DFT results

HSE06+D3(BJ)-ATM run on rhombohedral InGaSbBi (R3m) finished: calculated energy band gap = 0.00 eV
PBE0@PBE run on LiBeAs (P4/nmm), (001) surface, 6.1 Å film finished: calculated energy band gap = 2.57 eV